{"formula": "HF adsorbed on bare Ru(10-10)", "case": "coverage 1.09 per nm², intact", "xc": "r2SCAN+rVV10", "min. d(F–Ru), adsorbate F to surface Ru [Å]": 2.39, "maximum change in F–H bond length upon adsorption [Å]": 0.029}